Calculated properties

[r2SCAN ΔSCF on r2SCAN+rVV10 geometries] surface-fluorinated (-111)-oriented monoclinic HfO2 (fluorine areal density 18.3 nm⁻²), surface Hf atom (bonded to 4 F and 4 O; 2.2 Å below the adsorbate-free surface's top heavy atom) beside intact adsorbed MeSH, surface coverage 0.76 nm⁻² (remark: its lab check passed, but had no case like this; the surface is metastable, as it has a lower form; its calibration, in a metal, may not carry over; a bond of the surface opens; less sure for a transition metal in a compound): Hf 4f7/2 binding energy (referenced to the vacuum level of the adsorbate-free surface, calibrated to one measured line) = 24.78 eV